Simulation summary

| crystal | symmetry | case | theory | result |
|---|---|---|---|---|
| Ba2AlNbO6 (barium aluminum niobium oxide) | Fm-3m | +1.2% uniaxial strain along [111] | rMS-RPBEl | elastic strain energy 1.552 meV per atom; uniaxial tensile stress (negative in compression) 3.457 GPa |
| 1T-HfS2 | P-3m1 | +1.5% uniaxial strain along [11-20] | rev-vdW-DF2 | elastic strain energy 1.960 meV per atom; uniaxial tensile stress (negative in compression) 1.949 GPa |
| Lu2BiSbO6 | R3 | +0.5% biaxial strain in the (0001) plane | PBEsol | elastic strain energy 0.379 meV per atom; average in-plane stress (tensile positive) 0.769 GPa |
| Y8Si5C | I-4 | +2.4% biaxial strain in the (001) plane, other dimensions held | PET-OMat-S (machine-learned potential) | elastic strain energy 13.52 meV per atom; average in-plane stress (tensile positive) 3.651 GPa |
| gamma-H2CdO2 | - | +3% biaxial strain in the (001) plane, other dimensions held | r2SCAN | elastic strain energy 6.684 meV per atom; average in-plane stress (tensile positive) 3.241 GPa |
| Ga3PAs2 | P3m1 | +1.5% uniaxial strain along [0001] | MS2 | elastic strain energy 2.255 meV per atom; uniaxial tensile stress (negative in compression) 2.150 GPa |
| ZrSHCl | R3m | +2.4% uniaxial strain along [1-100] | LDA | elastic strain energy 4.677 meV per atom; uniaxial tensile stress (negative in compression) 3.920 GPa |
| Ba3HfZrTiO9 | P3m1 | +2% biaxial strain in the (0001) plane | PET-OMat-S+D3(BJ) (machine-learned potential) | elastic strain energy 11.22 meV per atom; average in-plane stress (tensile positive) 6.202 GPa |
| zinc-blende Si0.5Ge0.5 | - | +1% uniaxial strain along [110], other dimensions held | Tersoff (force field) | elastic strain energy 1.117 meV per atom; uniaxial tensile stress (negative in compression) 1.674 GPa |
| Cu10InSn intermetallic | C2/m | -2.4% biaxial strain in the (010) plane, other dimensions held | PBEsol | elastic strain energy 15.95 meV per atom; average in-plane stress (tensile positive) -8.613 GPa |
| RbCdClBr2 | P21/m | +1.5% biaxial strain in the (001) plane, other dimensions held | LDA | elastic strain energy 2.159 meV per atom; average in-plane stress (tensile positive) 0.731 GPa |
| ordered Cd0.25Hg0.75Te | I-42m | +2.25% shear strain between [001] and [110] | PET-OMat-S (machine-learned potential) | elastic strain energy 1.201 meV per atom; τ 0.469 GPa |
| Y6MoO12 (yttrium molybdenum oxide) | R-3 | -3% uniaxial strain along [11-20] | PBEsol | elastic strain energy 6.591 meV per atom; uniaxial tensile stress (negative in compression) -5.347 GPa |
| Rb2Ga2SiGe | P-6m2 | +3% biaxial strain in the (0001) plane | PBEsol | elastic strain energy 17.78 meV per atom; average in-plane stress (tensile positive) 2.886 GPa |
| BeCd2ZnS4 (beryllium cadmium zinc sulfide) | R3m | +1.2% uniaxial strain along [11-20] | PET-OMAD-S+D3(BJ) (machine-learned potential) | elastic strain energy 0.525 meV per atom; uniaxial tensile stress (negative in compression) 0.717 GPa |
| AgCd2GaTe4 (silver cadmium gallium telluride) | I-42m | +0.5% biaxial strain in the (001) plane | r2SCAN | elastic strain energy 0.218 meV per atom; average in-plane stress (tensile positive) 0.209 GPa |
| MgCdGe2As4 | I-4 | -1% uniaxial strain along [100] | PBEsol | elastic strain energy 0.392 meV per atom; uniaxial tensile stress (negative in compression) -0.502 GPa |
| Li2SnGeSe3S | Cm | +0.8% biaxial strain in the (100) plane | PBEsol | elastic strain energy 0.631 meV per atom; average in-plane stress (tensile positive) 0.562 GPa |
| cristobalite-type BAsO4 | I-4 | +2.4% biaxial strain in the (110) plane, other dimensions held | PET-MAD-S 1.6 (machine-learned potential) | elastic strain energy 6.149 meV per atom; average in-plane stress (tensile positive) 3.442 GPa |
| MoCo2 intermetallic | Immm | +3% biaxial strain in the (001) plane | PET-OMat-S (machine-learned potential) | elastic strain energy 27.09 meV per atom; average in-plane stress (tensile positive) 11.33 GPa |
| cubic TiC | - | -1% uniaxial strain along [111] | GFN1-xTB (tight binding) | elastic strain energy 1.066 meV per atom; uniaxial tensile stress (negative in compression) -3.535 GPa |
| GaAl3PAs3 | Amm2 | +1.5% biaxial strain in the (001) plane | GFN1-xTB (tight binding) | elastic strain energy 2.545 meV per atom; average in-plane stress (tensile positive) 1.210 GPa |
| 15R-ZnS | - | -3% uniaxial strain along [1-100] | Stillinger-Weber (force field) | elastic strain energy 4.082 meV per atom; uniaxial tensile stress (negative in compression) -2.349 GPa |
| ZnCdSSe | Cm | +1% biaxial strain in the (001) plane, other dimensions held | r2SCAN | elastic strain energy 2.021 meV per atom; average in-plane stress (tensile positive) 1.316 GPa |